Computed values

Al3PtLa2 (space group R-3m)
functional: HSE
D(E) averaged from about 0.4 eV below to about 0.4 eV above EF: 0.471 states/eV per atom